Formula	Symmetry	Functional	Band gap by HSE06 with spin-orbit coupling [eV]	Inversion energy by HSE06 (negative if inverted) [eV]
Cd4HgTe5	R3m	HSE06 with spin-orbit coupling	0.72	0.72
SrAs2	P21/m	HSE06 with spin-orbit coupling	0.00	-0.15